formula  space group  system  theory  remark  result
CaLa3Pt2  Pmc21, no. 26  -  PET-OMat-S (machine-learned potential)  -  V/N 28.8 Å³/atom
Fe3Pt  P63/mmc, no. 194  -  SevenNet-0 (machine-learned potential)  -  E_form -0.15 eV atom⁻¹
Zr2AuAl2  C2/m  -  PBEsol  -  DOS within ~0.4 eV of EF 0.626 states/eV per atom; Hill-averaged shear modulus GH 58.72 GPa; E_VRH 152.7 GPa; Hill-averaged Poisson ratio 0.300
YAuO2  P63/mmc, no. 194  neutral oxygen monovacancy (V_{O}), 32-atom cell, chemical potentials of the pure elements  r2SCAN  -  energy of formation 3.91 eV
HfCr2Al5  C2/m  neutral Hf-on-Al antisite (next to 8 Al and 4 Hf), 32-atom cell, from the pure elements  r2SCAN  -  energy of formation 1.14 eV
Ta5W  Cmmm  (010) surface, 20.8 Å film  HSE06  doubtful: it includes the strain energy of another functional's geometry  surface energy 2.68 J/m2
KLaTa2O6  Fm-3m  Sr substituting for K, 1 in 4  PBEsol  -  DOS within ~0.4 eV of EF 0.308 states/eV per atom
CoAg2Al2  R3m, no. 160  -  MACE-MPA-0 (machine-learned potential)  -  V/N 15.3 Å³/atom
ScCr2Te4(110) surface  C2/m, no. 12  11.3 Å thin film  HSE12s  -  magnetization M 1.00 μB per atom
LiBeAs(11-20) surface  P63mc, no. 186  9.6 Å thin film  r2SCAN  -  calculated smallest direct gap 1.208 eV
Ca2Pt6Si3  P31m, no. 157  neutral calcium monovacancy (V_{Ca}), 33-atom cell, chemical potentials of the pure elements  PBEsol  -  energy of formation 3.80 eV
Ru2IrSi3(110) surface  P4/mmm, no. 123  4.2 Å thin film  HSE06  -  calculated Eg 0.00 eV
Ni4Cu4Zn  I4/mmm, no. 139  -  LDA  -  DOS within ~0.2 eV of EF 0.836 states/eV per atom
AsP5  Cm  sheet, 1 layer  rev-vdW-DF2  doubtful  EA 4.35 eV
La2Pt6Zn  P-3m1, no. 164  -  PBEsol  -  V/N 18.5 Å³/atom
BaSrTl4S4  P2/m, no. 10  -  r²SCAN+rVV10  -  V/N 29.9 Å³/atom
Pd2NiGe4  C2/m  -  SG4  -  DOS within ~0.4 eV of EF 0.410 states/eV per atom
MgLa2Zn3Al4  P-4m2, no. 115  neutral magnesium-on-aluminum antisite defect (Mg_{Al}) (site 2 of 3), 30-atom cell, chemical potentials of the pure elements  r²SCAN+SOC  doubtful: it includes the strain energy of another functional's geometry  energy of formation 0.45 eV
Cs2NpBr6  Fm-3m, no. 225  chlorine-for-bromine substitution (Cl_{Br}), 1/24 substitution  PBEsol  not the ground state  average distance from the dopant site to its nearest neighbor 2.571 Å
CoAgAl2  Fm-3m, no. 225  neutral aluminum-on-silver antisite defect (Al_{Ag}), 32-atom cell, chemical potentials of the pure elements  PET-OMat-S (machine-learned potential)  -  energy of formation 0.09 eV
NaMnSi2O6  C2/c  Sn substituting for Mn, 1 in 4  r²SCAN+rVV10  doubtful: it includes the strain energy of another functional's geometry  energy of substitution 0.88 eV
Nb5WCN5  Cm, no. 8  neutral nitrogen monovacancy (V_{N}) (site 5 of 5), 36-atom host supercell  HSE06  -  DOS within ~0.4 eV of EF 0.165 states/eV per atom
Hf2Zr2Nb3N7  C2/m  (100) surface, 9.9 Å film  HSE12+SOC  -  work function φ 3.00 eV
Sr2PdCu4Sb3  P-4m2  neutral Sr interstitial, 30-atom cell  r2SCAN  -  max. displacement of host atoms 1.440 Å
MgGaAlSe3Te  P1, no. 1  -  PET-OMat-S (machine-learned potential)  -  Hill-averaged shear modulus GH 17.40 GPa; E_VRH 43.87 GPa; Hill-averaged Poisson ratio 0.260; polycrystalline longitudinal elastic wave velocity vl 3.619 km s⁻¹; transverse elastic wave velocity in the polycrystal 2.059 km s⁻¹; Debye temperature from elastic constants 224.2 K
Mg2Nb2O7(110) surface  C2/m, no. 12  10.4 Å thin film  HSEsol  -  EA 3.53 eV
RuCo5Ni  R3m  (11-20) surface, 3.8 Å film  r2SCAN  -  DOS within ~0.2 eV of EF 1.057 states/eV per atom; near-EF spin polarization -57.91 %; highest spin moment of any atom 2.155 μB
LiLaSn2(001) surface  Cmcm, no. 63  11.3 Å thin film  HSE06  doubtful: it includes the strain energy of another functional's geometry  surface energy 0.70 J/m2
AuAlTe2  I-42d, no. 122  -  PET-OMat-S+D3(BJ) (machine-learned potential)  -  E_form -0.20 eV atom⁻¹
Y3NiGa3Si2  P-62m  (10-10) surface, 5.9 Å film  MS-B86bl  doubtful: it includes the strain energy of another functional's geometry  surface energy 1.10 J/m2
RbCrCl3  C2/c  Bi substituting for Cr (site 2 of 2), 1 in 8  DD-PBE0  not the ground state  calculated largest spacing between adjacent energy levels near the Fermi level 2.998 eV; calculated energy gap between occupied and unoccupied states 2.998 eV; total magnetization of the cell 29 μB; highest spin moment of any atom 3.613 μB
Ti2TaSn  P42/mmc, no. 131  manganese-for-titanium substitution (Mn_{Ti}), 1/16 substitution  r2SCAN  doubtful: the cells may be in different spin or electronic states, so their differences needn't come from the stated change  DOS within ~0.4 eV of EF 1.062 states/eV per atom; total magnetization of the cell 8.624 μB